Ti3Ga (space group P4/mmm); revPBE (remark: doubtful: it includes the strain energy of another functional's geometry); formation enthalpy: -0.21 eV per atom
ruthenium lead silicide (Ru4PbSi3) (space group R3); DFT (PBEsol); formation enthalpy: -0.26 eV per atom
strontium aluminum tin oxide (SrAl2SnO6) (space group P4/mmm); DFT (PBEsol); formation enthalpy: -2.36 eV per atom
AsSc3SeTe5, atomically thin sheet; DFT (r2SCAN); formation enthalpy: -1.00 eV per atom
copper cobalt fluoride (CuCoF5) (space group Pnma); PBE+U; formation enthalpy: -2.02 eV per atom
NaKHgTe2 (space group P-4m2); AM05 (remark: doubtful: it relaxed to a cell whose proportions differ from the given one's by over 8%); formation enthalpy: -0.51 eV per atom
rhenium molybdenum sulfide (ReMoS4), atomically thin sheet; PET-OMAD-S (machine-learned potential); formation enthalpy: -0.69 eV per atom
barium strontium hafnium oxide (BaSrHf2O6) (space group P4/mmm); DFT (PBE) (remark: doubtful: it includes the strain energy of another functional's geometry); formation enthalpy: -3.43 eV per atom
cadmium mercury zinc selenide (Cd3HgZn2Se6) (space group P3m1); PET-MAD-S 1.6 (machine-learned potential); formation enthalpy: -0.69 eV per atom
ordered Ge0.875Si0.125 (space group P3m1); SCAN (remark: doubtful: it includes the strain energy of another functional's geometry); formation enthalpy: 0.02 eV per atom
Zr2Cd (space group I4/mmm); DFT (PBE); formation enthalpy: -0.12 eV per atom
NiCd2Al (space group Pm); DFT (PBEsol); formation enthalpy: -0.07 eV per atom
tungsten niobium carbide (W2NbC3) (space group Immm); LAK (remark: doubtful: it includes the strain energy of another functional's geometry); formation enthalpy: 0.02 eV per atom
BiAsTe2 (space group P3m1); PBE+D3(BJ); formation enthalpy: -0.09 eV per atom
CdZn5STe5 (space group P3m1); SevenNet-l3i5 (machine-learned potential); formation enthalpy: -0.48 eV per atom
strontium aluminum vanadium oxide (Sr2AlVO6) (space group P4/mmm); DFT (PBE) (remark: doubtful: it includes the strain energy of another functional's geometry); formation enthalpy: -2.78 eV per atom